DFT results

Formula & Space group & Theory & Energy width of the hyperbolic regime [eV] & CIELAB chroma & CIE 1976 lightness (L*) & CIELAB red–green component & CIE b* & Minimum principal-axis plasma energy ħω_p,min [eV] \\
\hline
tetragonal Lu2KTe6 & P4mm & r2SCAN+rVV10 & 1.90 & 29 & 71 & 15 & 25 & 0.06 \\